Calculated properties

According to PBE0, H-phase Ti2CS has a single-crystal elastic constant C33 of 399 GPa, a single-crystal elastic constant C44 of 175 GPa and a single-crystal elastic constant C66 of 112 GPa.

According to vdW-DF3-opt2, TiOCl (Pmmn) has a single-crystal elastic constant C33 of 32.4 GPa, a single-crystal elastic constant C44 of 17.2 GPa and a single-crystal elastic constant C66 of 45.1 GPa.

At the HSE06+D3 level, Ti2AlN (P63/mmc) shows a single-crystal elastic constant C33 of 357 GPa, a single-crystal elastic constant C44 of 162 GPa and a single-crystal elastic constant C66 of 157 GPa.

At the DFT-LDA level, K2Zn(CN)4 (Fd-3m) shows a single-crystal elastic constant C33 of 31.7 GPa, a single-crystal elastic constant C44 of 3.1 GPa and a single-crystal elastic constant C66 of 3.1 GPa.

According to DFT (PBEsol), tongbaite (Cr3C2) has a single-crystal elastic constant C33 of 541 GPa, a single-crystal elastic constant C44 of 254 GPa and a single-crystal elastic constant C66 of 265 GPa.

At the revTPSS level, K2Hg(CN)4 (Fd-3m) shows a single-crystal elastic constant C33 of 19.5 GPa, a single-crystal elastic constant C44 of 3.0 GPa and a single-crystal elastic constant C66 of 3.0 GPa.

According to vdW-DF3-opt2, Nb2SnC MAX phase (P63/mmc) has a single-crystal elastic constant C33 of 263 GPa, a single-crystal elastic constant C44 of 106 GPa and a single-crystal elastic constant C66 of 80.3 GPa.

At the DFT (PBE) level, CeNiC2 (Amm2) shows a single-crystal elastic constant C33 of 228 GPa, a single-crystal elastic constant C44 of 104 GPa and a single-crystal elastic constant C66 of 62.9 GPa.